First-principles data

Q: What does r2SCAN meta-GGA give for NbSe4 in P4/mcc (remark: doubtful: it includes the strain energy of another functional's geometry)?
A: The enthalpy of formation is -0.58 eV/atom.

Task: estimate the GGA-PBE result for CsSeO4 in I41/amd (remark: doubtful: it includes the strain energy of another functional's geometry).
Answer: enthalpy of formation -0.84 eV/atom

Q: What does SevenNet-0 (machine-learned potential) give for Cs4Ga3BSe12 in P1?
A: The enthalpy of formation is -0.74 eV/atom.

Task: estimate the TPSS result for ordered InSe0.75S0.25 in Cm (remark: doubtful: it includes the strain energy of another functional's geometry).
Answer: enthalpy of formation -0.50 eV/atom

Q: What does DFT-LDA give for CdHg2Te3 in P3m1 (remark: doubtful: it includes the strain energy of another functional's geometry)?
A: The enthalpy of formation is -0.14 eV/atom.

Task: estimate the GGA-PBE result for Sn2PbGe8Si3 in Cm.
Answer: enthalpy of formation 0.10 eV/atom

Task: estimate the r2SCAN+rVV10 result for Hf5Al2C3 in R-3m (remark: doubtful: it includes the strain energy of another functional's geometry).
Answer: enthalpy of formation -0.90 eV/atom

Q: What does GGA-PBE give for Cs2ScTlCl6 in Fm-3m (remark: doubtful: it includes the strain energy of another functional's geometry)?
A: The enthalpy of formation is -1.92 eV/atom.

Q: What does GGA-PBEsol give for beta-Ge3N4 in P63/m (remark: doubtful)?
A: The enthalpy of formation is -0.21 eV/atom.
Experimentally, Ge3N4 (phase not stated) has a formation enthalpy of -65.27 kJ/mol, or -0.09664 eV/atom (298 K).

Task: estimate the rSCAN result for Hf3ZrSe2S2Te4 in Cm (remark: doubtful: it includes the strain energy of another functional's geometry).
Answer: enthalpy of formation -1.31 eV/atom

Task: estimate the PET-MAD-S 1.6 (machine-learned potential) result for GaB3P4 in P-43m.
Answer: enthalpy of formation -0.30 eV/atom

Task: estimate the GGA-PBE result for full-Heusler VMn2Al (remark: doubtful).
Answer: enthalpy of formation -0.33 eV/atom

Task: estimate the GGA-PBEsol result for Na3Ba2SrP3 in Amm2.
Answer: enthalpy of formation -0.81 eV/atom

Q: What does PET-OMat-S (machine-learned potential) give for Cd2AsCl in R3m?
A: The enthalpy of formation is -0.46 eV/atom.

Task: estimate the GGA-PBE result for CaGaGeH in P3m1.
Answer: enthalpy of formation -0.41 eV/atom

Q: What does PBE+D3(BJ) give for a 2D sheet of WMoSSe3 in Pmn21 (1 layer)?
A: The enthalpy of formation is -0.61 eV/atom.